{"formula": "Ca2CdI6", "sg": "P-31m", "case": "neutral Ca vacancy, 27-atom cell, from the pure elements", "xc": "HSE06+D3(BJ)", "remark": "doubtful: it includes the strain energy of another functional's geometry", "formation energy E_f [eV]": 7.4}
{"formula": "tetragonal Ti5NbCo4", "sg": "P4/mmm", "xc": "r²SCAN", "theoretical electronic band gap [eV]": 0.0}
{"formula": "Zr2FePtSb2", "sg": "I-42d", "xc": "HSE", "ΔH_f [eV atom⁻¹]": -0.8}
{"formula": "triclinic RaI3Br", "sg": "P1", "xc": "r²SCAN", "ΔH_f [eV atom⁻¹]": -1.5}